{"formula": "elementary step SiClCH2CHCH2* → SiCH2CHCH2* + Cl* at the Co/Si-terminated (110) surface of CoSi2", "xc": "r²SCAN+rVV10//rev-vdW-DF2", "remark": "not checked against measurements; the surface itself rearranges", "ΔE_rxn (species adsorbed separately) [eV]": 0.11}
{"formula": "elementary step SiIN(CH3)2* → SiN(CH3)2* + I* at the Si/Ti-terminated (0001) surface of Ti5Si3", "xc": "r²SCAN+rVV10//rev-vdW-DF2", "remark": "not checked against measurements; run without spin, with rev-vdW-DF2's change with spin added; the program warned about an electronic state", "ΔE_rxn (species adsorbed separately) [eV]": -0.99}